Computed values

PBEsol, with the gap widened to HSE06's run on molybdenum diselenide in P6_3/mmc, carriers: holes finished: electronic permittivity with the gap widened to HSE06's = 12.9, static permittivity with the gap widened to HSE06's = 13.4
r2SCAN run on Al4Rh2O9 in P-3c1 finished: magnetic moment = 0.00 μB per atom
r2SCAN run on Sc3Os3Ge2B(10-10) surface in P-62m finished: work function = 4.04 eV
r2SCAN run on Y2ScN2Cl in P6_3/mmc finished: shear modulus = 72 GPa, Young's modulus = 178 GPa